Computed values

Mg₂SCl₂ (space group #166); optB86b-vdW; interlayer slip barrier per unit area: 0.99 meV Å⁻²
alpha-GeSe; r2SCAN+D4; interlayer slip barrier per unit area: 5.80 meV Å⁻²